{"formula": "LaAsS(100) surface", "sg": "Pnma, #62", "xc": "r2SCAN+rVV10", "specific surface energy [J/m^2]": 0.69}